Within PBEsol on r²SCAN+rVV10 geometries, an unsupported (101) nanosheet comprising 6 cationic layers of t-HfO$_2$ (P42/nmc) (indexed on a 3.6 × 3.6 × 5.2 Å cell, 1×2 cell, bare, doped with 2 Y for Hf and 1 O vacancy per 89 Å² cell, dopants in the second cation layer) (remark: the same calculation in r2SCAN+rVV10 missed its lab check; the doped film is only metastable; the doped film is only metastable with the dopants in the middle) is found to have an energy change on moving Y from the middle of the film to this layer (negative if favorable) of -0.530 eV per Y.